DFT results

| Formula | Case | Functional | Remark | Effective electron correlation energy (U) [eV] |
|---|---|---|---|---|
| low-density amorphous InGaZnO4 (mass density 5.24 g/cm³) containing an O_i defect | at a site where it rests at charge 0 as a peroxide ion, with O bonded to Ga at 1.93 Å, Zn at 2.25 Å, In at 2.48 Å, and O bonded to Zn at 2.11 Å, In at 2.15 Å, Zn at 2.38 Å | DD-PBE0 | a learned potential made the glass; not checked against measurements, and a related check on crystals missed; a single hole may be bound too weakly; one site in one model; includes a lasting rearrangement of the glass; a lower form of another sort isn't counted | -1.00 |